| Formula | Symmetry | Case | Theory | Result |
|---|---|---|---|---|
| gray arsenic | - | -3% uniaxial strain along [11-20], other dimensions held | r²SCAN+D3(BJ) | DOS within ~0.2 eV of EF 0.102 states/eV per atom; energy difference ΔE with respect to the unstrained lattice 9.512 meV per atom; tension-positive uniaxial stress -4.774 GPa |
| PdAgN2 | R-3m | - | DFT (PBEsol) | DOS within ~0.2 eV of EF 0.863 states/eV per atom; Fermi-surface average of vF 2.582 10⁵ m/s; VRH shear modulus G 38.32 GPa; Young's modulus E in the Hill approximation 107.2 GPa; second-order elastic constant C11 207.9 GPa; second-order elastic constant C12 140.8 GPa |